Computed values

LDA run on MgO in the rock-salt structure with Cd occupying 1 of the 16 Mg sites in the cell, stress-free, space group Im-3m, pseudocubic axes a ≤ b ≤ c, single domain at 0 K and fixed strain (remark: not checked against measurements; r2SCAN+rVV10 misses the rise in permittivity seen in real (Be,Mg)O films) finished: relative permittivity εr in the c direction from the D–E chord between ±1 MV/cm = 10.5, Pc(Ec = 1 MV/cm) − Pc(0) for a field along c = 0.84 μC/cm2, energy storage density at 1 MV/cm along c = 0.42 J/cm³
r²SCAN + dilute-defect thermodynamics with r²SCAN vibrations run on WSi₂ [I4/mmm], W on Si's site paired with interstitial Si, most stable configuration found (remark: not checked against measurements; may not be converged with the cell's size) finished: log10 ceq (per lattice site) at 400 °C, stoichiometric composition = -67.2, log10 ceq (per lattice site) at 400 °C, Si-rich by 0.2 at.% = -79.5, log10 ceq (per lattice site) at 400 °C, W-rich by 0.2 at.% = -45.9
HSE06 at r²SCAN's lattice run on GaN, (Zn_{Ga}–S_{N}) defect complex, charge 0, Cs symmetry, local vibrational mode: the 2nd highest of 3, in a phonon gap (remark: its lab check passed, but had no case like this) finished: mode frequency (harmonic) = 412 cm^-1
r²SCAN run on amorphous In-Zn-O with In:Zn = 5:1, Zn atom (bonded to 5 O; 2.87 Å from the defect) at an O vacancy with one H 3.7 Å away (charge -1; as H on metal; the missing O was bonded to 3 In; the metals nearest to the vacant site are In at 1.9 Å, In at 2.0 Å, In at 2.4 Å, In at 2.7 Å and Zn at 4.0 Å) (remark: such values missed their lab check; a learned potential made the glass; the structure isn't a minimum in HSE06; it may ionize in a larger cell; metals trap two of the electrons, and in HSE06 such forms are almost never as stable as charge +1) finished: ⁶⁷Zn C_Q = 33.9 MHz, quadrupole asymmetry parameter η = 0.70
r²SCAN on HSE06 geometries run on GaP, (Vac_{P}–Si_{Ga}) defect complex, charge +1, spin 1/2, about Cs symmetry, nucleus: Ga with 3 P at 2.38 to 2.44 Å, 3.65 Å from the atom with the most spin, mean of 2 alike (remark: this charge is never the stable one) finished: local spin population from Voronoi analysis = 0.086 electrons
r²SCAN+rVV10 run on polar orthorhombic ZrO₂ (space group Pca2_1) with 3.12% of the cations replaced by Sr and 6.25% by Nb, zero stress, single Zr₂₉Nb₂SrO₆₄ SQS, single domain, axis 1 ∥ long axis, axis 3 ∥ P (fluorite reference) (remark: not checked against measurements) finished: d33 = -2.7 pm/V, d31 = -3.5 pm/V, d32 = -3.2 pm/V, d15 = -2.8 pm/V, d24 = 9.8 pm/V, substrate-clamped piezoelectric response d33,f along c = -4.83 pm/V
optB86b-vdW on r²SCAN geometries run on RuSi [Pm-3m], Re migration by the vacancy mechanism, on Si's site, paired with a vacancy of Si (remark: the same calculation in r2SCAN missed its lab check; may not be converged with the cell's size) finished: Ea for diffusion at constant cv = 1.56 eV
TASK on r²SCAN+rVV10 geometries run on a shorted capacitor of polar (Pca21) Hf0.5Zr0.5O2 (001) between Mo(110) electrodes, 10 cation planes thick, ordered alloy, bcc Mo strained to fit the film, abrupt single-domain model, polarization counted from cubic fluorite (remark: the same calculation in r2SCAN+rVV10 missed its lab check; includes any change in the interface's bonding) finished: electron barrier with polarization pointing away from the electrode minus that with it pointing toward the electrode = 0.12 eV
PBEsol on HSE06 geometries run on AlN, (Hf_{Al}–Hf_{Al}) defect complex, charge +1, spin 1/2, about Cs symmetry, nucleus: Hf with 4 N at 2.03 to 2.08 Å, part of the defect and with the most spin, mean of 2 alike (remark: hardly checked against measurements for such a metal; the orbital term is left out, and may be large; the isotropic part lacks core polarization) finished: ¹⁷⁷Hf Fermi contact hyperfine interaction = 43.3 MHz, ¹⁷⁷Hf anisotropic hyperfine parameter b (A∥ = a + 2b) = 23.7 MHz
HSE run on monoclinic HfO2 [P21/c], Si on Hf's site next to Y on Hf's site, charge 0, spin 1/2, about C1 symmetry, nucleus: Hf with 7 O at 2.05 to 2.23 Å, 2.16 Å from the atom with the most spin (remark: a lower, rearranged state exists) finished: local spin population from Voronoi analysis = -0.005 electrons, d-orbital spin population in the atom's PAW sphere = -0.004 electrons
r²SCAN run on InSb (F-43m) with O replacing 3.12% of the Sb atoms (4.5×10²⁰ cm⁻³), non-SOC calculation, ordered array of charge-neutral dopants, undoped r2SCAN+rVV10 cell parameters (remark: not checked against measurements; its carriers are neither clearly free nor bound) finished: v_doped/v_undoped (conduction band velocity, supercell folding corrected, at the filling level for one electron per dopant) = 0.84, retained spectral weight (unfolded conduction band, at the level for 1 electron/dopant) = 67 %, O-projected weight of the conduction band at the EF expected for one electron per dopant = 1.1 %, conduction-band character from the original atom on the dopant site before substitution, at the one-electron-per-dopant Fermi level = 1.4 %
HSEsol run on alpha-Al₂O₃ [R3̄c], point defect In_{Al}, lowest-energy configuration for each charge state (remark: not checked against measurements) finished: V_rel (q = 0) = 9.8 Å^3, biaxial strain coefficient of the formation energy, (001) plane, tensile strain positive, charge state q = 0 = -286 meV/%, strain derivative of the defect formation energy under uniaxial tension along [100], charge state 0 = -101 meV/%
GGA-PBEsol run on a 2-atom Ag cluster on bare RuAl(110), lowest heaped or upright form finished: shortest Ag-Ag distance in the cluster = 2.56 angstrom, nearest-neighbor distance to a surface Ru atom = 2.64 angstrom, net Bader charge of the cluster = -0.19 e, ms of the cluster (Hirshfeld, net) = 0.0 μB, adhesion energy relative to the free cluster frozen in its supported geometry (positive = bound) = 2.06 eV
r²SCAN with HSE06 band edges run on ordered inverse spinel Zn₂SnO₄ [P4₁22], point defect Moᵢ, growth conditions chosen to minimise the dopant's formation energy, Mo chemical potential -0.86 eV referenced to the element (remark: a lower state may be missing; an unsure finite-size correction; not checked against measurements) finished: E_f(q = +6, EF = E_VBM) = -8.72 eV, E_f(q = +5, EF = E_VBM) = -7.74 eV
r²SCAN+rVV10 run on ZnF₂(110), ligand transfer F* + BBr3 → Br* + BFBr2, which hands Br to a top Zn atom (originally bonded to 5 F), simulation cell with a 1.65 nm² cross-section parallel to the surface finished: q_Bader(Zn, reacting atom) at the TS = 1.44 e, q_Bader(F, reacting atom) at the TS = -0.88 e, q_Bader(B, reacting atom) at the TS = 1.88 e, q_Bader(Br, reacting atom) at the TS = -0.47 e
HSE06-D3(BJ)//r²SCAN+rVV10 run on clean GaAs(110), neutral N atom on As's site, 1.35 nm² cell (remark: r2SCAN+rVV10 missed its lab check) finished: E_seg(6→surface), negative = favourable = -0.41 eV, segregation energy from the 6th to the 2nd atomic layer, negative if favorable = -0.38 eV, 6th-to-3rd-layer segregation energy, negative when segregation is favoured = 0.07 eV, segregation energy from the sixth to the fourth atomic layer, negative if favourable = -0.05 eV